Computed values

| Crystal | Space group | Case | Theory | Remark | Result |
|---|---|---|---|---|---|
| Mg2TeS | Cmmm | - | SOGGA | doubtful: the cell and its end members may not have kept one structure | formation energy referenced to the P42/mnm phases of MgTe and MgS 19.60 meV/atom |
| RbC3O3 | C2/m | - | HSE06 | - | calculated largest spacing between adjacent energy levels near the Fermi level 2.837 eV; calculated ε(lowest unoccupied) − ε(highest occupied) 1.527 eV |
| Hg3CdS2TeSe | Amm2 | - | r2SCAN | - | average volume per atom 29 Å³ per atom |
| CdFrP | P4/nmm | (100) facet, 15.7 Å thick film | mBEEF | doubtful: it includes the strain energy of another functional's geometry | specific surface energy 0.3 J m-2 |
| Co3MgCa4S8 | Fmm2 | - | r2SCAN | - | average volume per atom 20 Å³ per atom |
| Al3Co3WTi | P-4m2 | - | r2SCAN | - | a 3.760 angstrom; unit-cell edge length c 7.687 angstrom |
| Zn8Cu4Ag | C2/m | H_i (q = 0), 26 atoms per supercell | HSE06 | - | DOS within ~0.4 eV of EF 0.144 states/eV per atom |
| TaBiBa2O6 | R-3 | Te_Bi, sublattice concentration 1/4 | HSE06 | - | substitution energy E_sub 2.0 eV |